Computed values

According to revTPSS, a neutral W monovacancy (next to 3 S and 3 Se) in W₂S₃Se [R3m] (supercell size: 24 atoms, reference: pure elements) (remark: doubtful: it includes the strain energy of another functional's geometry) has a formation energy of 5.52 eV. According to DFT (PBEsol), a neutral Sb monovacancy in GaSb-I (Ga-rich limit, 32-atom supercell) (remark: doubtful) has a formation energy of 2.43 eV. At the r2SCAN meta-GGA level, a neutral Be-on-Ga antisite defect in GaBe₃ [P6̄m2] (Be-rich limit, 48-atom supercell) (remark: doubtful: it includes the strain energy of another functional's geometry) shows a formation energy of 0.61 eV. At the SevenNet-0 (machine-learned potential) level, a neutral Se-on-W antisite defect (site 1 of 2) in MoW₂NbSe₈ [Pmm2] (supercell size: 24 atoms, reference: pure elements) (remark: doubtful: it includes the strain energy of another functional's geometry) shows a formation energy of 3.91 eV. According to LAK, a neutral Zr monovacancy in ZrHf₂CN₂ [P3̄m1] (supercell size: 24 atoms, reference: pure elements) (remark: doubtful: it includes the strain energy of another functional's geometry) has a formation energy of 1.93 eV. According to r2SCAN meta-GGA, a neutral O vacancy in wurtzite ZnO [P63mc] (36-atom cell, Zn-rich) has a formation energy of 0.89 eV. At the MACE-MPA-0 (machine-learned potential) level, a neutral N monovacancy (site 3 of 4) in Ga₅InN₆ [R3] (supercell size: 24 atoms, reference: pure elements) shows a formation energy of 2.58 eV. According to PBE+D3(BJ), a neutral Se monovacancy (next to 3 Cd and 1 Zn) in Zn₃CdS₂Se₂ [P3m1] (supercell size: 32 atoms, reference: pure elements) (remark: doubtful: it includes the strain energy of another functional's geometry) has a formation energy of 1.40 eV.